Calculated properties

| Compound | Space group | Case | Functional | Remark | Result |
|---|---|---|---|---|---|
| cubic cobalt monosilicide | No. 198 | freestanding 1.75 nm thick membrane with (100) surface orientation, made, 32 atomic layers, both faces Co/Si-terminated and cut 0.87 Å above the next Co/Si layer, with 5.2 F atoms/nm² adsorbed in an ordered layer on the top face, 300 K, current along the more conductive in-plane <100> axis, by projection on atomic spheres | r2SCAN | magnetic here, unlike the bulk, perhaps spuriously; functionals differ widely on its moments | fraction of the ballistic conductance carried by layer 12 from the top (Co) 4.2 %; fraction of the ballistic conductance carried by layer 13 from the top (Co) 2.9 %; fraction of the ballistic conductance carried by layer 14 from the top (Si) 0.2 %; fraction of the ballistic conductance carried by layer 15 from the top (Si) 0.2 %; fraction of the ballistic conductance carried by layer 16 from the top (Co) 3.4 %; fraction of the ballistic conductance carried by layer 17 from the top (Co) 2.9 % |
| bare Mo(110) | - | band of the bend of CH bonded to two C and O (the higher in wavenumber of 2 such; one mode per cell) at the reacting site after the step AlMe2(OiPr) → AlMe(OiPr)* + Me*, 1.1 nm² cell | PBEsol | such values missed their lab check in r2SCAN+rVV10; the product may have lower forms | harmonic wavenumber 1283 cm^-1 |
| reaction Ru(cymene)(chd)* → Ru(cyclo[CH2CHCHCHCHCH])(cymene)* + H* on Ru(10-15) precovered with 11.8 H per nm² | - | 1.69 nm² cell, chd: 1,3-cyclohexadiene, cymene: p-cymene | harmonic transition-state theory on rev-vdW-DF2 | this method missed its lab check on clean surfaces' barriers; an adsorbate's ring lies on the surface, and has nearly left its metal; an adsorbed state may be short-lived; it may split as it lands; no saddle, as the path falls straight to the products; may be too fast, as any rise to the separated fragments isn't counted | log10 kf(200 °C) in s⁻¹ 12.6; log10 kf(300 °C) in s⁻¹ 12.6; log10 kf(400 °C) in s⁻¹ 12.6 |
| hafnon (hafnium silicate) | - | fluorine–lanthanum complex (FO–LaHf), charge -1, spin 1/2, about Cs symmetry, nucleus: La with 7 O at 2.31 to 2.46 Å and 1 F at 2.42 Å, part of the defect, 4.18 Å from the atom with the most spin | HSE06 | this charge is never the stable one | integrated spin magnetization in the atom's Voronoi volume 0.000 electrons |
| TiSi2 | Cmcm | Cl trapped at a vacancy of Si, the lowest of the inequivalent Si sites | r²SCAN+rVV10 on rescaled r²SCAN geometries | not checked against measurements; includes the vacancy's move to another kind of site | log₁₀ cv for 50% Cl trapping at 100 °C (cv in vacancies per host atom) -62.3; log₁₀ cv for 50% Cl trapping at 400 °C (cv in vacancies per host atom) -35.0; log₁₀ cv for 50% Cl trapping at 800 °C (cv in vacancies per host atom) -22.4 |
| β-Si3N4(0001) functionalized with NH2 at 6.0/nm² and NH at 6.0/nm² | - | band of the Si-N stretch of NH2 bonded to Si (mixed with the motion of the slab's own bonds; 3 modes per cell) at the reacting site after the step N-H* + SiMe3(NMe2) → N-SiMe2(NMe2)* + CH4, 1.5 nm² cell | r²SCAN+rVV10 | not checked against measurements; the product may have lower forms | absolute IR intensity A per cell (E-field perpendicular to the surface) 52 km/mol |
| amorphous In-Ga oxide (In:Ga = 1:1) | - | O atom (bonded to 1 In and 2 Ga; 3.26 Å from the defect) at an O vacancy (charge +2; the missing O was bonded to 3 Ga; nearest metals Ga at 2.0 Å, Ga at 2.2 Å, Ga at 2.3 Å, Ga at 3.2 Å and In at 3.5 Å) | r2SCAN | such values missed their lab check; a learned potential made the glass | electric quadrupole coupling constant C_Q of the O-17 nucleus 5.44 MHz; asymmetry ηQ of the quadrupole coupling tensor 0.61 |
| monoclinic gallium oxide | - | calcium–hafnium complex (CaGa–HfGa), charge +1, spin 1/2, on the Ga site with 6 O at a mean 2.00 Å and the Ga site with 6 O at a mean 2.00 Å, about C1 symmetry, nucleus: Ga with 4 O at 1.80 to 1.91 Å, 1.91 Å from the atom with the most spin | HSE06 | the isotropic part lacks core polarization | smallest-magnitude principal value of the ⁶⁹Ga hyperfine tensor -69.5 MHz; ⁶⁹Ga A-tensor eigenvalue of intermediate magnitude -74.0 MHz; ⁶⁹Ga principal hyperfine coupling constant (largest in magnitude) -76.0 MHz |
| V2N | P-31m | Hf migration by the vacancy mechanism, on V's site, paired with a vacancy of V, rich limits set by the pure elements or spontaneous vacancies, ignoring other compounds | RPBE on r²SCAN geometries | the same calculation in r2SCAN missed its lab check; diffusion in real samples may be far faster | Q with thermal equilibrium vacancies (V-rich limit) 4.78 eV; Q with thermal equilibrium vacancies (N-rich limit) 3.50 eV |
| monoclinic HfO2 | P21/c | Sc on Hf's site next to W on Hf's site, charge +2, spin 1/2, about C1 symmetry, nucleus: O with 3 Hf at 2.04 to 2.18 Å, 2.74 Å from the atom with the most spin | HSE06 | the sign means little, as η is near 1 | ¹⁷O quadrupole coupling constant -1.40 MHz; asymmetry of the EFG tensor 0.97 |
| V_O carrying 2 extra F atoms near the Al2O3/Ge(001) heterointerface | - | 0.4 Å into the amorphous Al2O3 from interface 1, the upper (001) face of Ge against Al2O3 | HISS | one site in one model; shallow levels aren't counted | stable charge state throughout the Ge band gap 0.00 e |
| CoSi2 | Fm-3m | Zn migration by the interstitial mechanism | r2SCAN | not checked against measurements | activation energy for migration in three dimensions 2.86 eV; solution energy at the highest saddle point, relative to bulk Zn 4.38 eV |